1. Ag$_{4}$TeSe$_{5}$ [No. 87], substitutional sulfur on the selenium site (next to 5 Ag and 1 Te), 1/15 substitution: HSE density of electronic states g(E) within roughly 0.4 eV on either side of the Fermi level 0.413 states/eV per atom
2. Ca4Mg [I4/m], neutral Mg vacancy, 25-atom cell: r²SCAN+D3(BJ)-ATM density of electronic states g(E) within roughly 0.4 eV on either side of the Fermi level 1.074 states/eV per atom
3. Ta$_{4}$CuTe$_{4}$Se$_{4}$ [No. 119]: HSE density of electronic states g(E) within roughly 0.4 eV on either side of the Fermi level 0.572 states/eV per atom
4. Sn$_{2}$Si$_{6}$C$_{2}$Ge$_{5}$P [No. 8], long dopant–dopant distance: r²SCAN+rVV10 density of electronic states g(E) within roughly 0.4 eV on either side of the Fermi level 0.153 states/eV per atom
5. W$_{3}$Al$_{8}$ [No. 12]: EV93 density of electronic states g(E) within roughly 0.4 eV on either side of the Fermi level 0.208 states/eV per atom
6. ZnSnBi$_{2}$ [No. 122]: r²SCAN density of electronic states g(E) within roughly 0.4 eV on either side of the Fermi level 0.105 states/eV per atom
7. Ta$_{7}$Mo [No. 10]: MGGAC density of electronic states g(E) within roughly 0.4 eV on either side of the Fermi level 1.101 states/eV per atom
8. antiperovskite Ni$_{3}$ZnC, substitutional aluminum on the zinc site, 1/8 substitution: HSE density of electronic states g(E) within roughly 0.4 eV on either side of the Fermi level 0.449 states/eV per atom
9. Nb3C2 [R-3c], neutral H interstitial, 40-atom cell: GGA-PBEsol density of electronic states g(E) within roughly 0.4 eV on either side of the Fermi level 0.428 states/eV per atom
10. Ba$_{3}$Mg$_{6}$Pt$_{3}$Ag$_{2}$Au [No. 42]: r²SCAN density of electronic states g(E) within roughly 0.4 eV on either side of the Fermi level 0.421 states/eV per atom, maximum zone-centre vibrational frequency of the computational cell 276.3 cm^-1, mixing energy relative to BaMg$_{2}$PtAu and BaMg$_{2}$PtAg in the I4mm structure 0.231 meV per atom
11. MgHf$_{12}$Al$_{3}$ [No. 123]: MGGAC density of electronic states g(E) within roughly 0.4 eV on either side of the Fermi level 0.798 states/eV per atom
12. W$_{3}$SnS$_{4}$Se$_{4}$ [No. 6]: LDA density of electronic states g(E) within roughly 0.4 eV on either side of the Fermi level 0.231 states/eV per atom